- trigonal RbCdBiBr$_6$ (P312, #149): MS2 (remark: doubtful: it includes the strain energy of another functional's geometry) energy of formation -1.14 eV/atom